DFT results

| Compound | Space group | Case | Theory | Cubic forces at classical thermal displacements percent of harmonic | Four phonon percent of heat carrying phonons scattering | Tunnelling percent of conductivity |
|---|---|---|---|---|---|---|
| Li8NbO6 | P-1 | at 300 K | DFT-r2SCAN | 19 | 12 | 22 |
| Cu3TaTe3Se | R3m | at 300 K | r²SCAN+rVV10 | 18 | 7 | 1 |
| Sr2MgSb2 | Cmc21 | at T = 300 K | r²SCAN+rVV10 | 18 | 6 | 5 |
| CuNb(PO4)2 | P21/m | at 600 K | DFT-r2SCAN | 19 | 30 | 27 |
| ordered Ge0.5Si0.5 | P-6m2 | at T = 600 K | DFT-r2SCAN | 20 | 16 | 0.00 |
| CaPdF6 | P-31c | at T = 300 K | DFT-r2SCAN | 17 | 22 | 21 |
| Cu2C3S3 | P-1 | at 300 K | DFT-r2SCAN | 13 | 19 | 25 |
| Cu2CdGeSe2S2 | C2 | at 300 K | DFT-r2SCAN | 22 | 15 | 3 |
| Cs2NiP2S6 | P21/c | at T = 300 K | r²SCAN+rVV10 | 18 | 15 | 12 |
| K2NaAlO3 | Cmme | at T = 300 K | DFT-r2SCAN | 19 | 11 | 12 |
| BaGa2SiSe6 | P1 | at T = 600 K | r²SCAN+rVV10 | 24 | 20 | 29 |
| Y3O2F5 | Pnma | at T = 300 K | DFT-r2SCAN | 14 | 14 | 20 |